DFT results

- MgZn<sub>2</sub>O<sub>3</sub> (#156), neutral Zn-site vacancy (site 4 of 4), 36 atoms/cell: DFT (PBEsol) (remark: doubtful: the moment doesn't fit the electron count, so bands are partly filled on this k-mesh) total magnetization of the cell 1.714 μ_B, highest spin magnetic moment among all atomic sites 0.281 μ_B
- ordered Ta<sub>0.8</sub>Nb<sub>0.2</sub>N (#38), substitutional O on the N site (site 4 of 5), doped with 20% oxygen: DFT (PBEsol) density of states within about 0.4 eV of the Fermi energy 0.265 states/eV per atom
- indium pyrosilicate (#12), (110) surface, thickness t = 10.5 Å: PBE+D3 (remark: doubtful: it includes the strain energy of another functional's geometry) surface formation energy 1.1 J/m2
- PbSnO<sub>2</sub> (#25), two-dimensional crystal, thickness 1 layer: DFT-LDA theoretical E<sub>g</sub> (direct) 2.296 eV